Simulation summary

MnPd₃Al (Cmcm) was studied in r2SCAN meta-GGA, where its ⟨V_Bader⟩(Mn) equals 10.5 Å³, its ⟨V_Bader⟩(Pd) equals 18.6 Å³ and its ⟨V_Bader⟩(Al) equals 6.8 Å³.
Within r2SCAN meta-GGA, V₄SbSe₈ (I4̄m2) is found to have a ⟨V_Bader⟩(V) of 10.8 Å³, a ⟨V_Bader⟩(Sb) of 26.0 Å³ and a ⟨V_Bader⟩(Se) of 28.7 Å³.
Within r2SCAN meta-GGA, η-carbide-type Zr₄Pd₂O is found to have a ⟨V_Bader⟩(Zr) of 15.4 Å³, a ⟨V_Bader⟩(Pd) of 24.8 Å³ and a ⟨V_Bader⟩(O) of 11.0 Å³.
LaRu₂Sn₂B (P4/mmm) was studied in r2SCAN meta-GGA, where its ⟨V_Bader⟩(La) equals 22.6 Å³, its ⟨V_Bader⟩(Ru) equals 17.9 Å³, its ⟨V_Bader⟩(Sn) equals 22.1 Å³ and its ⟨V_Bader⟩(B) equals 10.0 Å³.
PdInGa (Pnma) was studied in r2SCAN meta-GGA, where its ⟨V_Bader⟩(Pd) equals 19.6 Å³, its ⟨V_Bader⟩(In) equals 18.5 Å³ and its ⟨V_Bader⟩(Ga) equals 15.3 Å³.
Within r²SCAN+rVV10, SbBO₃ (Cc) is found to have a ⟨V_Bader⟩(Sb) of 19.2 Å³, a ⟨V_Bader⟩(B) of 1.5 Å³ and a ⟨V_Bader⟩(O) of 15.9 Å³.
Within r2SCAN meta-GGA, Na2LaNpO6 (P21/c) is found to have a ⟨V_Bader⟩(Na) of 8.7 Å³, a ⟨V_Bader⟩(La) of 19.1 Å³, a ⟨V_Bader⟩(Np) of 13.2 Å³ and a ⟨V_Bader⟩(O) of 16.0 Å³.
CaNiPdAl5 (Imm2) was studied in r2SCAN meta-GGA, where its ⟨V_Bader⟩(Ca) equals 14.4 Å³, its ⟨V_Bader⟩(Ni) equals 30.6 Å³, its ⟨V_Bader⟩(Pd) equals 34.3 Å³ and its ⟨V_Bader⟩(Al) equals 12.0 Å³.
Within r2SCAN meta-GGA, YbAu2Si2 (I4/mmm) is found to have a ⟨V_Bader⟩(Yb) of 16.1 Å³, a ⟨V_Bader⟩(Au) of 22.2 Å³ and a ⟨V_Bader⟩(Si) of 15.9 Å³.
KVO₂(IO₃)₂ (P2₁/c) was studied in r2SCAN meta-GGA, where its ⟨V_Bader⟩(K) equals 20.8 Å³, its ⟨V_Bader⟩(V) equals 7.1 Å³, its ⟨V_Bader⟩(I) equals 16.5 Å³ and its ⟨V_Bader⟩(O) equals 16.0 Å³.
Mo₂IrPt (Pmm2) was studied in r2SCAN meta-GGA, where its ⟨V_Bader⟩(Mo) equals 12.8 Å³, its ⟨V_Bader⟩(Ir) equals 17.0 Å³ and its ⟨V_Bader⟩(Pt) equals 17.0 Å³.
Mg5FeO6 (C2/m) was studied in r²SCAN+U, where its ⟨V_Bader⟩(Mg) equals 4.5 Å³, its ⟨V_Bader⟩(Fe) equals 9.1 Å³ and its ⟨V_Bader⟩(O) equals 13.7 Å³.
Within r2SCAN meta-GGA, K₃Yb(PO₄)₂ (C2/m) is found to have a ⟨V_Bader⟩(K) of 19.0 Å³, a ⟨V_Bader⟩(Yb) of 12.3 Å³, a ⟨V_Bader⟩(P) of 2.8 Å³ and a ⟨V_Bader⟩(O) of 16.5 Å³.
Ba₂Pd₂In₃ (C2/m) was studied in r2SCAN meta-GGA, where its ⟨V_Bader⟩(Ba) equals 29.4 Å³, its ⟨V_Bader⟩(Pd) equals 25.6 Å³ and its ⟨V_Bader⟩(In) equals 27.6 Å³.
Within r2SCAN meta-GGA, C14 CeOs₂ is found to have a ⟨V_Bader⟩(Ce) of 17.5 Å³ and a ⟨V_Bader⟩(Os) of 18.6 Å³.
Within r²SCAN+rVV10, LaAcCuSe4 (P21/m) is found to have a ⟨V_Bader⟩(La) of 21.4 Å³, a ⟨V_Bader⟩(Cu) of 13.6 Å³, a ⟨V_Bader⟩(Ac) of 24.5 Å³ and a ⟨V_Bader⟩(Se) of 29.9 Å³.
HfNbGa₂ (Amm2) was studied in r2SCAN meta-GGA, where its ⟨V_Bader⟩(Hf) equals 15.2 Å³, its ⟨V_Bader⟩(Nb) equals 17.4 Å³ and its ⟨V_Bader⟩(Ga) equals 18.4 Å³.
Ti3Ir2Ga3 (P-62m) was studied in r2SCAN meta-GGA, where its ⟨V_Bader⟩(Ti) equals 9.7 Å³, its ⟨V_Bader⟩(Ir) equals 21.7 Å³ and its ⟨V_Bader⟩(Ga) equals 17.7 Å³.
SrMg₂GaGe (I4mm) was studied in r2SCAN meta-GGA, where its ⟨V_Bader⟩(Sr) equals 20.6 Å³, its ⟨V_Bader⟩(Mg) equals 8.2 Å³, its ⟨V_Bader⟩(Ga) equals 39.7 Å³ and its ⟨V_Bader⟩(Ge) equals 41.0 Å³.
BaYAuTe2Se (Cmcm) was studied in r²SCAN+rVV10, where its ⟨V_Bader⟩(Ba) equals 27.2 Å³, its ⟨V_Bader⟩(Y) equals 15.9 Å³, its ⟨V_Bader⟩(Au) equals 25.2 Å³, its ⟨V_Bader⟩(Te) equals 39.8 Å³ and its ⟨V_Bader⟩(Se) equals 29.7 Å³.
Within r2SCAN meta-GGA, MoCrRh₂ (I4/mmm) is found to have a ⟨V_Bader⟩(Mo) of 13.7 Å³, a ⟨V_Bader⟩(Cr) of 10.2 Å³ and a ⟨V_Bader⟩(Rh) of 15.9 Å³.
Mn2RuIr (P4/mmm) was studied in r2SCAN meta-GGA, where its ⟨V_Bader⟩(Mn) equals 10.0 Å³, its ⟨V_Bader⟩(Ru) equals 15.5 Å³ and its ⟨V_Bader⟩(Ir) equals 18.2 Å³.
Li₈PoO₆ (R3̄) was studied in r2SCAN meta-GGA, where its ⟨V_Bader⟩(Li) equals 3.0 Å³, its ⟨V_Bader⟩(Po) equals 15.6 Å³ and its ⟨V_Bader⟩(O) equals 17.4 Å³.
Within r2SCAN meta-GGA, Pb₂PtO₆ (Pnnm) is found to have a ⟨V_Bader⟩(Pb) of 14.9 Å³, a ⟨V_Bader⟩(Pt) of 12.4 Å³ and a ⟨V_Bader⟩(O) of 13.8 Å³.